First-principles data

* rhombohedral Zr₇K₂O₁₅ (R3): a learned potential, on a structure that the potential relaxed and DFT didn't V_MLIP (MLIP-relaxed geometry, not DFT-relaxed) 13.40 Å³ per atom, E_f (MLIP energy and geometry, not DFT-relaxed) -3.478 eV per atom, ML-potential decomposition energy (negative if stable, structure relaxed by the potential and not by DFT) 80 meV atom⁻¹
* tetragonal In₂Nd₂Ba₂H (I-4): a learned potential, on a structure that the potential relaxed and DFT didn't V_MLIP (MLIP-relaxed geometry, not DFT-relaxed) 31.76 Å³ per atom, E_f (MLIP energy and geometry, not DFT-relaxed) -0.427 eV per atom, ML-potential decomposition energy (negative if stable, structure relaxed by the potential and not by DFT) 73 meV atom⁻¹